Computed values

With DFT (r2SCAN), we obtain for the (211) facet of Cr₃IrN in Pm3̄m, #221 a surface energy of 2.41 J/m^2.